Simulation summary

crystal; functional; remark; Schottky barrier Φ_p [eV]
HfO2–Au3Ta interface; r²SCAN with HSE06 band edges; "a learned potential made the glass; doubtful"; 3.48